Simulation summary

[r²SCAN shifted to the HSE06 gap with spin–orbit coupling] BiGaAl₂S₆ in C2/c, no. 15: n(589 nm) at 12° from the a axis = 2.57, index of refraction for b-polarized light (589 nm) = 2.66, refractive index (589 nm, 10° from c) = 2.86
[r²SCAN+rVV10 shifted to the HSE06 gap] Pb₅I₂F₈ in R3m, no. 160: ordinary index no at 589 nm (E ⊥ c) = 2.16, real part of the refractive index for E ∥ c at 589 nm = 2.27
[r²SCAN+rVV10 shifted to the HSE06 gap] NbOICl₂ in C2, no. 5: refractive index (589 nm, 13° from c) = 2.33, index of refraction for b-polarized light (589 nm) = 2.65, n(589 nm) at 20° from the a axis = 3.17
[r²SCAN+rVV10 shifted to the HSE06 gap] BiAlSe₃ in Ama2, no. 40: refractive index na at 589 nm = 3.32, index of refraction for b-polarized light (589 nm) = 3.26, real part of the refractive index for E ∥ c at 589 nm = 3.30
[r²SCAN shifted to the HSE06 gap] CaAs₂O₆ in P3̄1m, no. 162: ordinary index no at 589 nm (E ⊥ c) = 1.85, real part of the refractive index for E ∥ c at 589 nm = 1.79 [experiment: refractive index 1.635 (at 589 nm, greatest principal value), refractive index 1.629 (at 589 nm, least principal value)]
[r²SCAN shifted to the HSE06 gap] Na₂HfSi₂O₇ in P1̄, no. 2: refractive index for 589 nm light polarised at an angle of 25° to the b-axis = 1.66, refractive index (589 nm, 19° from c) = 1.67, n(589 nm) at 31° from the a axis = 1.69
[r²SCAN shifted to the HSE06 gap] Na₃MgHP₂O₈ in P1̄, no. 2: refractive index (589 nm, 30° from c) = 1.55, refractive index for 589 nm light polarised at an angle of 35° to the b-axis = 1.56, n(589 nm) at 47° from the a axis = 1.59
[r²SCAN+rVV10 shifted to the HSE06 gap] KTl2InBr4 in P2/m: n(589 nm) at 34° from the a axis = 2.28, index of refraction for b-polarized light (589 nm) = 2.28, refractive index (589 nm, 53° from c) = 2.29
[r²SCAN+rVV10 shifted to the HSE06 gap] CeAgBr6 in P-1: refractive index for 589 nm light polarised at an angle of 47° to the b-axis = 1.14, refractive index (589 nm, 38° from c) = 2.15, n(589 nm) at 25° from the a axis = 2.45
[r²SCAN+rVV10 shifted to the HSE06 gap] Sn₂GeS₄ in P2₁/m, no. 11: n(589 nm) at 32° from the a axis = 3.14, refractive index (589 nm, 15° from c) = 3.35, index of refraction for b-polarized light (589 nm) = 3.36
[r²SCAN+rVV10 shifted to the HSE06 gap] CaAg₂SiSe₄ in I222, no. 23: refractive index na at 589 nm = 3.04, index of refraction for b-polarized light (589 nm) = 2.69, real part of the refractive index for E ∥ c at 589 nm = 2.98
[r²SCAN+rVV10 shifted to the HSE06 gap] K2[B(OH)3](C2O4) in Pnma: refractive index na at 589 nm = 1.62, index of refraction for b-polarized light (589 nm) = 1.43, real part of the refractive index for E ∥ c at 589 nm = 1.56